Computed values

With DFT-LDA, we obtain for the (11-20) surface plane of TiAlO3 (#161) (9.8 Å thick layer) a specific surface energy of 1.80 J/m^2.